DFT results

Q: What does r²SCAN on HSE06 geometries give for Si-site Y in β-silicon nitride (charge 0, spin 1/2, about Cs symmetry, nucleus: N with 3 Si at 1.71 to 1.74 Å, 2.71 Å from the atom with the most spin, mean of 2 alike)?
A: The ¹⁴N nuclear quadrupole coupling constant is -2.12 MHz and the spin density integrated over the atom's Voronoi cell is 0.030 electrons.